Computed values

SG4 run on CoPdGe2Si2 (R3m, #160), (11-20) slab, 4.0 Å thin film finished: density of states within about 0.2 eV of the Fermi level = 0.506 states/eV per atom
r2SCAN+SOC run on W2MoSiC4 (P3m1, #156), (11-20) slab, 4.7 Å thin film (remark: doubtful: the gap is so narrow that the bands may be crossed or inverted) finished: calculated smallest direct gap = 0.236 eV
optB88-vdW run on KHgS (C2/m), (001) surface, 14.2 Å film (remark: doubtful: it includes the strain energy of another functional's geometry) finished: surface energy = 0.29 J/m²
r2SCAN meta-GGA run on Cs2IrFCl5 (I4mm, #107), Vac_Cl (q = 0) (site 2 of 2), simulation box of 36 atoms finished: mean outward shift of the defect site's first shell of neighbours = 0.054 Å, largest shift of a host atom = 0.124 Å
r2SCAN meta-GGA run on Ta2MoWIr6Co6 (Imm2, #44) (remark: doubtful: the cells may be in different spin or electronic states, so their differences needn't come from the stated change) finished: volume = 13.2 Å³ per atom
r2SCAN+SOC run on Y6RhZn (C2/m, #12), Ag_Zn, 1-in-4 replacement finished: density of states within about 0.4 eV of the Fermi level = 1.184 states/eV per atom
DFT (PBEsol) run on InSn3 (P-6m2), (11-20) surface, 9.9 Å film (remark: doubtful: the k-mesh, or the interpolation on it, may be too coarse) finished: density of states within about 0.2 eV of the Fermi level = 0.486 states/eV per atom
HSE06 hybrid DFT run on CaMnOS (Cmc2_1, #36), (100) slab, 9.4 Å thin film (remark: not the ground state) finished: ionization potential = 4.71 eV
B3PW91 run on Ga2AlAs2Sb (Pm), neutral As vacancy (site 2 of 4), 24-atom cell (remark: doubtful) finished: calculated widest gap near the Fermi level = 0.280 eV, calculated gap between filled and empty levels = 0.000 eV, net spin moment of the cell = 0.250 μB, largest spin moment on one atom = 0.024 μB
HSE06 hybrid DFT run on Ga2AlB2P5 (Cm, #8) finished: calculated widest gap near the Fermi level = 1.407 eV, calculated gap between filled and empty levels = 1.407 eV
DFT (PBEsol) run on Nb2Sn (I4/mmm, #139) finished: volume = 18.7 Å³ per atom
r2SCAN meta-GGA run on Co6Al5Ge (Cmmm) finished: calculated band gap = 0.00 eV